compound & symmetry & system & functional & remark & result \\
\hline
Mg2ZnAs2 & P3m1 & -2.25% biaxial strain in the (0001) plane & DFT-r2SCAN & - & mean lattice thermal conductivity at 300 K 2.267 W/(m K); lattice thermal conductivity across the c axis at 300 K 2.732 W/(m K); lattice thermal conductivity along the c axis at 300 K 1.336 W/(m K); mean lattice thermal conductivity at 300 K with a single isotope of each element 2.296 W/(m K) \\
Ta5Ni2 & I4/mmm, no. 139 & - & DFT-PBEsol & without LO-TO splitting & highest zone-center phonon 219 cm⁻¹ \\
K2AuBr2Cl2 & Cmmm, no. 65 & - & r2SCAN+SOC & - & energy of mixing from K2AuBr4 and K2AuCl4 in the P4/mmm structure -0.136 meV/atom \\
CdLaYAl & F-43m & - & rev-vdW-DF2 & - & volume 27 Å³ per atom \\